DFT results

An In atom (bonded to 6 O; 3.62 Å from the defect) at interstitial H (charge -1; as H on metal; nearest metals In at 1.8 Å, In at 3.1 Å, In at 3.4 Å, In at 3.5 Å and In at 3.5 Å) in a-InGaZnO (In:Ga:Zn = 4:1:1) was studied in LAK on r2SCAN geometries (remark: such values missed their lab check, which had only other elements; a learned potential made the glass; usually not the lowest form at this charge), where its ¹¹⁵In quadrupole coupling C_Q (eQV_zz/h) equals -188 MHz.

Within optB86b-vdW on r2SCAN geometries, Co on Si's site in Mo3Si in Pm-3n (rich limits set by the pure elements or spontaneous vacancies, ignoring other compounds) (remark: not checked against measurements) is found to have a solution energy of Co under Mo-rich conditions, relative to bulk Co of 0.19 eV and a solution energy of Co under Si-rich conditions, relative to bulk Co of 1.42 eV.

Within r2SCAN+rVV10, WZ ZnO(0001) between N-terminated MoN(0001) plates with no voltage across them (8 cation planes thick, NiAs-type MoN strained to fit the film, abrupt single-domain model, planes counted from the interface that the polarization points away from) (remark: not checked against measurements; an electrode reconstructed) is found to have an out-of-plane polar cation–anion displacement δz in cation plane 1 of 0.18 Å, an out-of-plane polar cation–anion displacement δz in cation plane 2 of 0.50 Å, an out-of-plane polar cation–anion displacement δz in cation plane 3 of 0.58 Å, an out-of-plane polar cation–anion displacement δz in cation plane 4 of 0.60 Å, an out-of-plane polar cation–anion displacement δz in cation plane 5 of 0.61 Å and an out-of-plane polar cation–anion displacement δz in cation plane 6 of 0.62 Å.

Within hybrid DFT (HSE06), a Ga atom (bonded to 4 O at 1.79 to 1.92 Å; 2.7 Å from the defect's centre; 6.8 Å into the amorphous InGaZnO4 from the interface) at an O vacancy (charge +2; 6.3 Å into the amorphous InGaZnO4 from the interface) in a stack of amorphous HfO2 on amorphous InGaZnO4 (remark: one small model of the interface; includes a wider rearrangement of the stack; atoms move off their sites) is found to have a q_Ga (IAO, ground state) of 1.06 e.

SiH3* on Si-terminated PtSi(011) (b < a < c) at a preadsorbed Cl coverage of 6.3 nm⁻² (1.58 nm² cell) was studied in rev-vdW-DF2 (remark: the surface itself rearranges), where its nearest surface Pt distance from adsorbate Si equals 2.46 Å and its length of the longest Si-H bond within the adsorbed species equals 1.49 Å.

the transition state of the gas-phase protolysis Pt(CH3)2(CO)2 + HCOOH → Pt(HCOO)(CH3)(CO)2 + CH4 (singlet path) was studied in ωB97X-D3(BJ), where its absolute frequency of the imaginary mode equals 686 cm^-1, its Pt–H bond length (additional bond between the reactants) equals 1.96 Å, its Mayer bond order for the additional inter-reactant Pt-H bond equals 0.14 and its net Hirshfeld charge on the first reactant moiety equals 0.40 e.

Within LAK on r2SCAN geometries, a Ga atom (bonded to 4 O at 1.85 to 1.90 Å) in a-InGaZnO (In:Ga:Zn = 3:2:1) (defect-free, quenched sample 3) (remark: such values missed their lab check; a learned potential made the glass) is found to have a ⁷¹Ga quadrupole coupling C_Q (eQV_zz/h) of 10.6 MHz.

Within RPBE//r2SCAN+rVV10, the reaction H* + H* → H2(g) (recombinative desorption) at neighbouring atoms of two dimers in one row (Ge-H and Ge-H) on H-passivated Ge(001)-(2×1) with −1.5% biaxial in-plane strain (2.48 nm² cell) (remark: r2SCAN+rVV10 missed its lab check on barriers) is found to have a reaction barrier of 1.32 eV, an activation energy of the reverse reaction starting from the adsorbed products of 0.01 eV and an overall barrier height, largest energy difference between any state and a later, higher one, counting desorption of 1.32 eV.